First-principles data

Task: estimate the r²SCAN+rVV10 result for HgTl₂Sb₂Te₅ (space group P3m1, No. 156).
Answer: E_form -0.2 eV/atom